1. BiAlSe (space group No. 11): r²SCAN + SOC valence spin splitting 0.00 meV, valence spin splitting coefficient α 0.00 eV Å, conduction spin splitting 0.00 meV, conduction spin splitting coefficient α 0.00 eV Å
2. EuPtAs (space group No. 109): r2SCAN meta-GGA quadrupole coupling size (As) 51.7 MHz, highest NQR line (As) 25.9 MHz